Computed values

At the HSE06 on r2SCAN+rVV10 geometries level, a vacuum-separated HfO<sub>2</sub> (001) slab containing 6 cation layers and constructed from the monoclinic structure (space group P21/c) (double-sided H<sub>2</sub>O adsorption, 3 per side per 26 Å² cell) (remark: not checked against measurements; some molecules are loosely bound and turn easily; sensitive to the arrangement of H; the k-mesh can miss a band edge) shows an electron affinity (from the bulk band edge, mean of both faces) of 2.09 eV.
According to one-shot HSE06 on r2SCAN+rVV10 orbitals and geometries, a vacuum-separated ZrO<sub>2</sub> (100) slab containing 4 cation layers and constructed from the monoclinic structure (space group P21/c) (clean slab) (remark: not checked against measurements; the k-mesh can miss a band edge) has an electron affinity (from the bulk band edge, mean of both faces) of 3.20 eV.
According to r2SCAN+rVV10, a free-standing (110) film of 8 cation layers cut from polar orthorhombic (Pca21) Hf0.5Zr0.5O2 (polar axis c, Hf and Zr in alternate planes, at -1.5% biaxial strain, bare) (remark: not checked against measurements; the k-mesh can miss a band edge) has an electron affinity (from the bulk band edge, mean of both faces) of 1.52 eV.